DFT results

Compound	Functional	Rh-H distance (new bond in the first product) [Å]	Rh-H Mayer bond order (new bond in the first product)	Hirshfeld charge on the Rh in the first product [e]	Si-Cl distance (new bond in the second product) [Å]	Si-Cl Mayer bond order (new bond in the second product)	Hirshfeld charge on the Si at the reaction site in the second product [e]
exchange reaction RhCl(CO)2(g) + Si2H6(g) → RhH(CO)2(g) + SiH3SiH2Cl(g)	ωB97X-D3(BJ)	1.52	0.92	0.08	2.06	1.11	0.25